Computed values

* MgGa2S2Te2 (C2, monoclinic): HSE06 Debye temperature ΘD from the average sound velocity 239.8 K